{"formula": "Ge-N bond-breaking reaction in wet etching of an oxidized germanium nitride surface (modeled as the cluster GeF3-NHGe(OH)3) by aqueous HF", "case": "3 additional explicit H₂O, etchant at 1 mol L⁻¹, associative reaction path", "xc": "LC-ωPBE-D3(BJ)/SMD//B3LYP-D4", "remark": "this method missed its lab check; the change with temperature is unreliable", "log10 of the Eyring rate per bond in s⁻¹ (80 °C, 1 mol/L of etchant)": 4.5}
{"formula": "shorted MIM capacitor with a wurtzite Al0.67Sc0.33N(0001) dielectric and Pt(111) electrodes", "case": "8 cation planes thick, ordered alloy with zigzag chains of the rarer cation, fcc Pt strained to fit the film, single domain, with In in place of all the outermost cations at its top interface, polarized away from the top interface, at the interface that the polarization points toward", "xc": "r2SCAN+rVV10", "remark": "not checked against measurements; an interface reacted", "distance from the film's outermost cations to the electrode's first plane [Å]": 2.41, "buckling of the electrode's first plane [Å]": 0.13, "Bader charge of the nearer half of the electrode [e/nm²]": -5.11, "mean Bader charge of the film's outermost N [e]": -2.17, "greatest height of the film's N beyond its outermost cations [Å]": -0.42}
{"formula": "amorphous gallium zinc oxide with an atomic Ga:Zn ratio of 1:5", "case": "O atom (bonded to 4 Zn at 1.94 to 1.98 Å), quenched, defect-free, sample ID 4", "xc": "LAK on r2SCAN geometries", "remark": "such values missed their lab check; a learned potential made the glass", "quadrupole coupling C_Q of ¹⁷O [MHz]": -1.79}
{"formula": "amorphous InGaZnO_x (In/Ga/Zn molar ratio 5/1/6)", "case": "O atom (bonded to 2 In, 1 Ga and 1 Zn at 1.94 to 2.22 Å), quenched, defect-free, sample ID 5", "xc": "LAK on r2SCAN geometries", "remark": "such values missed their lab check; a learned potential made the glass", "quadrupole coupling C_Q of ¹⁷O [MHz]": 2.55}
{"formula": "loss of one O atom from adsorbed MoO2Cl2 to the Mo(110) surface, leaving MoOCl2* and O*, at a C2H5 precoverage of 3.6 per nm²", "case": "simulation cell of 1.12 nm² in the surface plane", "xc": "optB88-vdW//rev-vdW-DF2", "remark": "the same calculation in rev-vdW-DF2 missed its lab check on clean surfaces' barriers; the layer rearranges into a higher form than its reference, and a lower one may exist; it may split as it lands", "activation barrier from the adsorbed reactant [eV]": 0.09}
{"formula": "a free-standing (-111) film of 6 cation layers cut from monoclinic (P21/c) ZrO2", "case": "bare, doped with 1 Zn for Zr and 1 O vacancy per 44 Å² cell, dopants in the outermost cation layer", "xc": "r2SCAN+rVV10", "remark": "not checked against measurements", "mean effective coordination number of Zn": 3.5, "mean bond length of Zn [Å]": 1.990, "mean Bader charge of Zn [e]": 1.33, "shortest distance from Zn to O vacancy [Å]": 2.44, "mean change in the bond vectors far from the dopants [Å]": 0.02}
{"formula": "2H-tungsten(IV) selenide", "case": "V_Se–O_Se pair, 2H polytype, at the measured lattice, charge 0, C3v symmetry, local vibrational mode: the highest of 2", "xc": "DFT (r2SCAN)", "harmonic wavenumber [cm-1]": 570, "harmonic wavenumber (¹⁸O in place of ¹⁶O at the defect's O) [cm-1]": 540}
{"formula": "reaction AlCl3* → AlCl2* + Cl* on Al/Ni-terminated NiAl(110) with 2.4 dmap (1-dimethylamino-2-propoxide) per nm² preadsorbed", "case": "1.64 nm² cell, dmap: 1-dimethylamino-2-propoxide", "xc": "r2SCAN+rVV10//rev-vdW-DF2", "remark": "the same calculation in rev-vdW-DF2 missed its lab check on clean surfaces' barriers; the layer has a lower arrangement that the search missed; the saddle has no imaginary mode on a rigid slab; the layer rearranges into a higher form than its reference, and a lower one may exist; the clean surface's cell may differ in width", "energy of the transition state less that on the clean surface, both relative to the gas [eV]": -0.62}